Computed values

Crystal; Space group; Method; Result
ZnAl2GeN4; I-42m; HSE06+D3; net moment 0.00 μB per atom
Cu₁₅AuAl₁₆Se₂₄S₈; P1, triclinic; B3LYP; theoretical band gap 2.56 eV